Computed values

| crystal | case | functional | remark | result |
|---|---|---|---|---|
| reaction Mo(CH2CHCH2)Cp(CO)2* + O* → Mo(CH2CHCH2)(CO)2* + cyclo[CH(O)CHCHCHCH]* on Mo(110) precovered with 4.6 O per nm² | 1.75 nm² surface supercell | harmonic transition-state theory on rev-vdW-DF2 | this method missed its lab check on clean surfaces' barriers; the barrier may be too low, as DFT didn't follow the whole path; DFT didn't follow the whole path; may be too fast, as any rise to the separated fragments isn't counted | base-10 logarithm of the per-site forward rate constant in s⁻¹ at 200 °C and unit coverages -25.4; base-10 logarithm of the per-site forward rate constant in s⁻¹ at 300 °C and unit coverages -18.8; base-10 logarithm of the per-site forward rate constant in s⁻¹ at 400 °C and unit coverages -14.1 |
| the reaction Co(iPr-dad)* → Co(CH3CH(CH3)NCHCNCH(CH3)CH3)* + H* on Co/Si-terminated CoSi2(110) | iPr-dad: 1,4-diisopropyl-1,4-diazabutadiene | harmonic transition-state theory on RPBE//rev-vdW-DF2 | the barrier may be too low, as DFT didn't follow the whole path; the barrier may be far too high, as the path may not begin at the reactant's lowest pose | log₁₀ of the forward rate constant k_f (s⁻¹) at 200 °C 8.2; log₁₀ of the forward rate constant k_f (s⁻¹) at 300 °C 9.2; log₁₀ of the forward rate constant k_f (s⁻¹) at 400 °C 10.0; log10(k_rev/s⁻¹) at 300 °C, per site at unit coverages 7.8 |
| RhCl(CO)2(ads) → Rh(CO)2(ads) + Cl(ads) on Rh(211) at an O precoverage of 7.5 nm⁻² | 1.07 nm² surface supercell | harmonic transition-state theory on optB88-vdW//rev-vdW-DF2 | the same calculation in rev-vdW-DF2 missed its lab check on clean surfaces' barriers; the layer rearranges into a higher form than its reference, and a lower one may exist; the barrier may be too high, as the path starts above the reactants' lowest state; may be too fast, as any rise to the separated fragments isn't counted | log₁₀ of the forward rate constant k_f (s⁻¹) at 200 °C 10.2; log₁₀ of the forward rate constant k_f (s⁻¹) at 300 °C 10.8; log₁₀ of the forward rate constant k_f (s⁻¹) at 400 °C 11.2 |
| surface step Ru(acac)3* → Ru(CH3C(O)CHC(CH2)O)(acac)2* + H* on a slab of Ru(10-15) carrying 5.9 preadsorbed O atoms per nm² | 1.69 nm² cell, acac: acetylacetonate | harmonic transition-state theory on RPBE//rev-vdW-DF2 | the layer rearranges into a higher form than its reference, and a lower one may exist; the search may have missed a lower arrangement of the layer; may be too fast, as any rise to the separated fragments isn't counted; the reactant is unbound in this method, so this means little | log₁₀ of the forward rate constant k_f (s⁻¹) at 200 °C 5.8; log₁₀ of the forward rate constant k_f (s⁻¹) at 300 °C 6.8; log₁₀ of the forward rate constant k_f (s⁻¹) at 400 °C 7.6 |
| the reaction CH3OH* → CH3O* + H* on Ir(211) precovered with 12.8 F per nm² | 1.09 nm² cell | harmonic transition-state theory on r2SCAN+rVV10//rev-vdW-DF2 | the same calculation in rev-vdW-DF2 missed its lab check on clean surfaces' barriers; the barrier may be far too high, as the path may not begin at the reactant's lowest pose | log₁₀ of the forward rate constant k_f (s⁻¹) at 200 °C -1.6; log₁₀ of the forward rate constant k_f (s⁻¹) at 300 °C 1.0; log₁₀ of the forward rate constant k_f (s⁻¹) at 400 °C 2.7 |
| surface reaction of adsorbed MoF6 with adsorbed H, giving adsorbed MoF5 and HF, on Si-terminated tetragonal MoSi2(112) carrying 7.3 pre-adsorbed H per nm² | 1.24 nm² surface supercell | harmonic transition-state theory on rev-vdW-DF2 | this method missed its lab check on clean surfaces' barriers; the layer rearranges into a higher form than its reference, and a lower one may exist; a ligand has nearly left the adsorbed molecule; a lower path, on which other bonds change too, may exist; may be too fast, as any rise to the separated fragments isn't counted | base-10 logarithm of the per-site forward rate constant in s⁻¹ at 200 °C and unit coverages -12.9; base-10 logarithm of the per-site forward rate constant in s⁻¹ at 300 °C and unit coverages -8.2; base-10 logarithm of the per-site forward rate constant in s⁻¹ at 400 °C and unit coverages -4.8 |
| reaction AlH(Cp)* → Al(Cp)* + H* on Al/Ru-terminated RuAl(110) | - | harmonic transition-state theory on RPBE//rev-vdW-DF2 | an adsorbate's ring lies on the surface, and has nearly left its metal | log₁₀ of the forward rate constant k_f (s⁻¹) at 200 °C 11.9; log₁₀ of the forward rate constant k_f (s⁻¹) at 300 °C 12.1; log₁₀ of the forward rate constant k_f (s⁻¹) at 400 °C 12.3 |
| reaction Al(CH3)2(Cp)* → Al(CH3)(Cp)* + CH3* on Al/Cu-terminated θ-CuAl2(101) | - | harmonic transition-state theory on rev-vdW-DF2 | this method missed its lab check on barriers | log₁₀ of the forward rate constant k_f (s⁻¹) at 200 °C 10.4; log₁₀ of the forward rate constant k_f (s⁻¹) at 300 °C 10.8; log₁₀ of the forward rate constant k_f (s⁻¹) at 400 °C 11.0; log10(k_rev/s⁻¹) at 300 °C, per site at unit coverages 9.4; log10 of the probability of reaction per surface impingement from the gas at 300 °C 0.0 |
| reaction Al(C2H5)3* → Al(C2H5)2* + C2H5* on Al/Ni-terminated NiAl(110) precovered with 2.4 dmap per nm² | 1.64 nm² cell, dmap: 1-dimethylamino-2-propoxide | harmonic transition-state theory on rev-vdW-DF2 | this method missed its lab check on clean surfaces' barriers; it may split as it lands; the layer has a lower arrangement that the search missed; the saddle has no imaginary mode on a rigid slab; may be too fast, as any rise to the separated fragments isn't counted | log₁₀ of the forward rate constant k_f (s⁻¹) at 200 °C 1.5; log₁₀ of the forward rate constant k_f (s⁻¹) at 300 °C 2.8; log₁₀ of the forward rate constant k_f (s⁻¹) at 400 °C 3.7 |